First-principles data

Na3FeF6 [#14], neutral hydrogen interstitial defect, 40-atom supercell, elemental reference states | DFT (PBEsol) | formation energy E_f: 0.39 eV
Ru3CuAl4 [Pmmm], neutral Cu vacancy, 32-atom cell, from the pure elements | DFT (PBEsol) | formation energy E_f: 1.11 eV
Y8As4PSe3 [#166], neutral antisite arsenic on the selenium sublattice, 32-atom supercell, elemental reference states | DFT-LDA (remark: doubtful: it includes the strain energy of another functional's geometry) | formation energy E_f: 0.64 eV
BaMnZnF6 [#149], neutral xenon interstitial defect, 27-atom supercell, elemental reference states | HSE06 hybrid DFT (remark: doubtful: it includes the strain energy of another functional's geometry) | formation energy E_f: 2.88 eV
Ba3LaSn2O9 [#164], neutral antisite lanthanum on the barium sublattice (site 2 of 2), 30-atom supercell, elemental reference states | SevenNet-0 (machine-learned potential) | formation energy E_f: -2.16 eV
Li2InGaSe4 [#82], neutral antisite gallium on the lithium sublattice (site 1 of 2), 40-atom supercell, elemental reference states | HSE06 hybrid DFT (remark: doubtful: it includes the strain energy of another functional's geometry) | formation energy E_f: 3.15 eV
Hf8Al2C3N3 [#164], neutral nitrogen vacancy (site 1 of 2), 48-atom supercell, elemental reference states | r2SCAN meta-GGA (remark: doubtful) | formation energy E_f: 3.67 eV
CdHg6Te7 [#160], neutral interstitial mercury, 42-atom supercell, elemental reference states | PET-OMat-S+D3(BJ) (machine-learned potential) | formation energy E_f: 1.18 eV
Ta3Ru4Cu [Pmmm], neutral Ta vacancy (14-fold site), 32-atom cell, from the pure elements | DFT (PBEsol) | formation energy E_f: 3.11 eV
LaIrCoO6 [#149], neutral hydrogen interstitial defect, 27-atom supercell, elemental reference states | r2SCAN meta-GGA | formation energy E_f: -0.82 eV
CaNi3Al2 [#191], neutral calcium vacancy, 36-atom supercell, elemental reference states | SevenNet-0 (machine-learned potential) | formation energy E_f: 1.90 eV
In2Al4AsSb5 [P1], neutral Al vacancy (site 1 of 4), 24-atom cell, from the pure elements | PBEsol+D3 (remark: doubtful: it includes the strain energy of another functional's geometry) | formation energy E_f: 2.81 eV
GaAl4B3N8 [#8], neutral nitrogen vacancy (site 5 of 8), 48-atom supercell, elemental reference states | HSE06 hybrid DFT | formation energy E_f: 5.10 eV
Ti2Ni2Cu2InAl [P-4m2], neutral Ti vacancy (8-fold site), 32-atom cell, from the pure elements | r2SCAN meta-GGA | formation energy E_f: 1.92 eV
TiSiO4 [F-43m], neutral Si-on-Ti antisite, 24-atom cell, from the pure elements | MACE-MPA-0 (machine-learned potential) | formation energy E_f: 1.07 eV
Al3PAsSb [#20], neutral interstitial phosphorus, 24-atom supercell, elemental reference states | PET-MAD-S 1.6 (machine-learned potential) | formation energy E_f: 2.61 eV
YbRu2Ge2 [#139], neutral germanium vacancy, 25-atom supercell, elemental reference states | r2SCAN meta-GGA | formation energy E_f: 3.85 eV
La5Pb3Sb [#193], neutral lead vacancy, 36-atom supercell, elemental reference states | PET-OMAD-S (machine-learned potential) | formation energy E_f: 1.73 eV
YZrN2 [#123], neutral yttrium vacancy, 32-atom supercell, elemental reference states | r2SCAN meta-GGA | formation energy E_f: 4.51 eV
BeAl2Te4 [#82], neutral aluminum vacancy (site 2 of 2), 35-atom supercell, elemental reference states | AM05 (remark: doubtful: it includes the strain energy of another functional's geometry) | formation energy E_f: 2.29 eV
PdBiSe [#198], neutral antisite palladium on the selenium sublattice, 24-atom supercell, elemental reference states | optB88-vdW (remark: doubtful: it includes the strain energy of another functional's geometry) | formation energy E_f: 1.19 eV
Au8Ag3Ga2 [#65], neutral antisite gold on the silver sublattice (10-fold site), 26-atom supercell, elemental reference states | DFT (PBEsol) | formation energy E_f: 0.09 eV
AuSn3 [#5], neutral gold vacancy (site 2 of 3), 32-atom host supercell, Sn-rich regime | HSE06 hybrid DFT (remark: doubtful: it includes the strain energy of another functional's geometry) | formation energy E_f: 0.72 eV
Ni8CuSn2Sb [#8], neutral copper vacancy, 48-atom supercell, elemental reference states | HSE06 hybrid DFT (remark: doubtful: it includes the strain energy of another functional's geometry) | formation energy E_f: 0.49 eV
Au7AgGa2Sb2 [#139], neutral antimony vacancy, 24-atom supercell, elemental reference states | OFR2 (remark: doubtful: it includes the strain energy of another functional's geometry) | formation energy E_f: 0.81 eV
Ti4C3N [Pm-3m], neutral Ti vacancy (next to 6 C), 32-atom cell, from the pure elements | LAK (remark: doubtful: it includes the strain energy of another functional's geometry) | formation energy E_f: 7.94 eV
ScGa5Al2N8 [#8], neutral nitrogen vacancy (site 1 of 8), 32-atom supercell, elemental reference states | DFT (PBEsol) | formation energy E_f: 4.42 eV
pyrochlore Ca2Sb2O7, neutral calcium vacancy, 44-atom supercell, elemental reference states | MACE-MPA-0 (machine-learned potential) | formation energy E_f: 9.13 eV
La2Au3AgAl4 [#115], neutral lanthanum vacancy, 30-atom supercell, elemental reference states | r2SCAN meta-GGA | formation energy E_f: 4.17 eV
BaZnAl3 [#107], neutral aluminum vacancy (4-fold site), 45-atom supercell, elemental reference states | rev-vdW-DF2 (remark: doubtful: it includes the strain energy of another functional's geometry) | formation energy E_f: 1.37 eV
In8P6AsSb [#6], neutral phosphorus vacancy (site 6 of 6), 32-atom supercell, elemental reference states | GAM (remark: doubtful: it includes the strain energy of another functional's geometry) | formation energy E_f: 1.82 eV
Sc6NiGa2 [#189], neutral scandium vacancy (14-fold site), 27-atom supercell, elemental reference states | HSE06 hybrid DFT (remark: doubtful: it includes the strain energy of another functional's geometry) | formation energy E_f: 2.23 eV